Simulation summary

Within r²SCAN+rVV10, an MFM capacitor of wurtzite-structure Al0.67Sc0.33N (0001) on W(110) and under Al(111), with the electrodes shorted (8 cation planes thick, ordered alloy with zigzag chains of the rarer cation, bcc W and fcc Al strained to fit the film, abrupt single-domain model, polarized away from the top interface, planes counted from the interface that the polarization points away from) (remark: not checked against measurements; an electrode reconstructed) is found to have a mean cation Bader charge in cation plane 7 of 2.22 e and a mean cation Bader charge in cation plane 8 of 2.08 e. Within r²SCAN+rVV10, a wurtzite Al0.67Sc0.33N(0001) film sandwiched between Ti-terminated TiN(111) electrodes under short-circuit conditions (8 cation planes thick, ordered alloy with zigzag chains of the rarer cation, rock-salt TiN strained to fit the film, abrupt single-domain model, polarized from bottom to top, with one N vacancy in the layer of cation plane 4 from the bottom, one per 55 Å², neutral cell, planes counted from the interface that the polarization points away from) (remark: not checked against measurements; the electrode is strained by up to 5.6%) is found to have a mean cation Bader charge in cation plane 7 of 2.22 e and a mean cation Bader charge in cation plane 8 of 1.72 e. Within r²SCAN+rVV10, a PbZr0.5Ti0.5O3(001) thin-film capacitor (polar tetragonal P4mm phase) with TiN(001) electrodes at zero bias (short circuit) (16 cation planes thick, ending in (Zr,Ti)O2 below and PbO above, ordered alloy, rock-salt TiN strained to fit the film, abrupt single-domain model, polarized away from the top interface, planes counted from the interface that the polarization points away from) (remark: not checked against measurements; the electrode is strained by up to 5.5%) is found to have a mean cation Bader charge in cation plane 7 of 1.40 e, a mean cation Bader charge in cation plane 8 of 2.45 e, a mean cation Bader charge in cation plane 9 of 1.40 e, a mean cation Bader charge in cation plane 10 of 2.45 e, a mean cation Bader charge in cation plane 11 of 1.40 e and a mean cation Bader charge in cation plane 12 of 2.45 e. a short-circuited bottom SrRuO3(001) (SrO-terminated) / tetragonal P4mm PbTiO3(001) / top Pd(001) capacitor (17 cation planes thick, ending in TiO2, cubic perovskite SrRuO3 and fcc Pd strained to fit the film, abrupt single-domain model, polarized toward the top interface, planes counted from the interface that the polarization points away from) was studied in r²SCAN+rVV10 (remark: not checked against measurements), where its mean cation Bader charge in cation plane 7 equals 2.32 e, its mean cation Bader charge in cation plane 8 equals 1.44 e, its mean cation Bader charge in cation plane 9 equals 2.32 e, its mean cation Bader charge in cation plane 10 equals 1.44 e, its mean cation Bader charge in cation plane 11 equals 2.32 e and its mean cation Bader charge in cation plane 12 equals 1.44 e. a shorted capacitor of tetragonal (P4mm) PbTiO3 (001) between Ru(0001) electrodes (11 cation planes thick, ending in TiO2, hcp Ru strained to fit the film, abrupt single-domain model, planes counted from the interface that the polarization points away from) was studied in r²SCAN+rVV10 (remark: not checked against measurements), where its mean cation Bader charge in cation plane 7 equals 2.28 e, its mean cation Bader charge in cation plane 8 equals 1.43 e, its mean cation Bader charge in cation plane 9 equals 2.28 e, its mean cation Bader charge in cation plane 10 equals 1.40 e and its mean cation Bader charge in cation plane 11 equals 1.99 e. a wurtzite AlN(0001) film sandwiched between Ni-terminated NiSi2(001) electrodes under short-circuit conditions (8 cation planes thick, fluorite-type NiSi2 strained to fit the film, abrupt single-domain model, polarized from bottom to top, with one N vacancy in the outermost layer at the bottom interface, one per 75 Å², neutral cell, planes counted from the interface that the polarization points away from) was studied in r²SCAN+rVV10 (remark: not checked against measurements; an electrode reconstructed), where its mean cation Bader charge in cation plane 7 equals 2.39 e and its mean cation Bader charge in cation plane 8 equals 2.29 e. a short-circuited bottom SrRuO3(001) (SrO-terminated) / tetragonal P4mm PbTiO3(001) / top Pt(001) capacitor (17 cation planes ending in TiO2, cubic perovskite SrRuO3 and fcc Pt electrodes coherently matched to the film, abrupt single-domain model, P pointing from the top interface toward the bottom, plane 1 next to the top interface) was studied in r²SCAN+rVV10 (remark: not checked against measurements), where its mean cation Bader charge in cation plane 7 equals 2.30 e, its mean cation Bader charge in cation plane 8 equals 1.43 e, its mean cation Bader charge in cation plane 9 equals 2.30 e, its mean cation Bader charge in cation plane 10 equals 1.43 e, its mean cation Bader charge in cation plane 11 equals 2.30 e and its mean cation Bader charge in cation plane 12 equals 1.43 e. Within r²SCAN+rVV10, a KNbO3(001) thin-film capacitor (polar tetragonal P4mm phase) with VN(001) electrodes at zero bias (short circuit) (17 cation planes thick, ending in KO, rock-salt VN strained to fit the film, started as one domain, polarity named as it started, planes counted from the interface that the polarization points away from) (remark: not checked against measurements; the film split into two opposed domains, so its polarization and field are only means) is found to have a mean cation Bader charge in cation plane 7 of 0.83 e, a mean cation Bader charge in cation plane 8 of 2.80 e, a mean cation Bader charge in cation plane 9 of 0.83 e, a mean cation Bader charge in cation plane 10 of 2.79 e, a mean cation Bader charge in cation plane 11 of 0.83 e and a mean cation Bader charge in cation plane 12 of 2.80 e. Within r²SCAN+rVV10, a shorted capacitor of polar (Pca21) Hf0.5Zr0.5O2 (001) on Ti-ended TiN(111) and under Pd(111) (8 cation planes thick, ordered alloy, rock-salt TiN and fcc Pd strained to fit the film, abrupt single-domain model, polarization counted from cubic fluorite, polarized away from the top interface, planes counted from the interface that the polarization points away from) (remark: not checked against measurements; the top electrode is strained by up to 5.4%; the film became distorted at an interface) is found to have a mean cation Bader charge in cation plane 7 of 2.55 e and a mean cation Bader charge in cation plane 8 of 2.00 e. Within r²SCAN+rVV10, a shorted capacitor of polar (Pca21) Hf0.5Zr0.5O2 (001) between Mo(110) electrodes (8 cation planes thick, ordered alloy, bcc Mo strained to fit the film, single domain, polarization counted from cubic fluorite, with In in place of all the outermost cations and 1/2 O removed for each outermost cation at its top interface, polarized toward the top interface, planes counted from the interface that the polarization points away from) (remark: not checked against measurements; an interface reacted) is found to have a mean cation Bader charge in cation plane 7 of 2.66 e and a mean cation Bader charge in cation plane 8 of 1.09 e. a wurtzite-structured Al0.67Sc0.33N(0001) thin film with ruthenium (0001) top and bottom electrodes shorted together (8 cation planes thick, ordered alloy with zigzag chains of the rarer cation, hcp Ru strained to fit the film, abrupt single-domain model, with 1/3 N added for each outermost cation at its top interface, polarized toward the top interface, planes counted from the interface that the polarization points away from) was studied in r²SCAN+rVV10 (remark: not checked against measurements), where its mean cation Bader charge in cation plane 7 equals 2.23 e and its mean cation Bader charge in cation plane 8 equals 2.16 e. Within r²SCAN+rVV10, a ferroelectric Pca2_1 Hf0.5Zr0.5O2(001) film sandwiched between Ti-terminated TiN(111) electrodes under short-circuit conditions (8 cation planes thick, ordered alloy, rock-salt TiN strained to fit the film, abrupt single-domain model, polarization counted from cubic fluorite, polarized from bottom to top, with one added H atom between cation planes 3 and 4 from the bottom, one per 79 Å², neutral cell, planes counted from the interface that the polarization points away from) (remark: not checked against measurements; the film became distorted at an interface) is found to have a mean cation Bader charge in cation plane 7 of 2.53 e and a mean cation Bader charge in cation plane 8 of 1.95 e. a shorted capacitor of polar (Pca21) Hf0.5Zr0.5O2 (001) between O-ended RuO2(100) electrodes (8 cation planes thick, ordered alloy, rutile RuO2 strained to fit the film, abrupt single-domain model, polarization counted from cubic fluorite, with 1 O removed for each outermost cation at its top interface, polarized toward the top interface, planes counted from the interface that the polarization points away from) was studied in r²SCAN+rVV10 (remark: not checked against measurements; an electrode reconstructed), where its mean cation Bader charge in cation plane 7 equals 2.66 e and its mean cation Bader charge in cation plane 8 equals 2.57 e. Within r²SCAN+rVV10, a ferroelectric Pca2_1 ZrO2(001) film sandwiched between N-terminated TiN(111) electrodes under short-circuit conditions (single-domain film with 8 cation layers, abrupt contacts to rock-salt TiN strained to the film's lattice, zero of polarization at cubic fluorite, first layer at the contact that the polarization points away from) (remark: not checked against measurements; an electrode reconstructed) is found to have a mean cation Bader charge in cation plane 7 of 2.68 e and a mean cation Bader charge in cation plane 8 of 2.61 e.